DFT results

| Crystal | Symmetry | Theory | Result |
|---|---|---|---|
| Bi1 In1 S3 | Pnma | r2SCAN+rVV10 | hole mass (along c) 1.2 m_e; hole mass (along b) 1.2 m_e; hole mass (along a) 2.3 m_e |
| Bi1 Mn1 O6 Pt1 | P4_2nm | r²SCAN | net moment 0.00 μB per atom |
| C15H15FN2OS | Cc | r2SCAN+rVV10 | elastic constant (C11) 18.3 GPa; elastic constant (C12) 5.9 GPa; elastic constant (C13) 4.9 GPa; elastic constant (C22) 25.8 GPa; elastic constant (C23) 5.1 GPa; elastic constant (C33) 43.8 GPa |
| Ti2 Zn17 | R-3m | r²SCAN | net moment 0.00 μB per atom |
| Ga3 Mg3 Pd2 Rh1 | P-62m | r²SCAN | electrons per atom (filled shells, Ga 4p) 2.5; band centre from the Fermi level (filled shells, Ga 4p) -3.20 eV |
| B7 Fe1 Ho3 | Cmcm | r²SCAN | electrons per atom (filled shells, Ho 5d) 2.1; band centre from the Fermi level (filled shells, Ho 5d) -3.41 eV; electrons per atom (filled shells, Fe 3d) 6.7; band centre from the Fermi level (filled shells, Fe 3d) -2.17 eV; electrons per atom (filled shells, B 2p) 2.5; band centre from the Fermi level (filled shells, B 2p) -4.01 eV |
| Ge1 Mo1 V2 | P4_2/mmc | r²SCAN | bulk modulus 218 GPa |
| Au1 Rh1 Sc1 Zn1 | I-4m2 | r²SCAN | mean interband ε2 from 800 to 2500 nm 24 |